Simulation summary

- HfMgO₃ (space group R3̄, No. 148): MS0 volume 11 Å³/atom
- BaSbO₃ (space group R3̄, No. 148), -2.25% isotropic strain within the (112̄0) plane: r²SCAN volume 15 Å³/atom
- RbTe (space group Pbam, No. 55): PBEsol+D4+SOC volume 37 Å³/atom
- Hg2ZnSeTe2 (space group I-4m2): LDA volume 30 Å³/atom
- Bi₂Mn₂Sr (space group P3̄m1, No. 164): HISS (remark: not the ground state) volume 32 Å³/atom
- HfPt3B (space group Pm-3m): AM05 volume 15 Å³/atom
- Hf₂Ge (space group I4/mcm, No. 140): HSE06 volume 19 Å³/atom
- Al₂GaPAs₂ (space group I4̄m2, No. 119): r2SCAN+D3(BJ) volume 22 Å³/atom
- GaInZn₃O₆ (space group R3m, No. 160): GAM volume 13 Å³/atom
- MoHf₂N₃ (space group Immm, No. 71): PBEsol volume 11 Å³/atom
- NbVC₂ (space group I4₁/amd, No. 141): PET-OMat-S (machine-learned potential) volume 10 Å³/atom
- CdZn2STeSe (space group C2): PBEsol volume 25 Å³/atom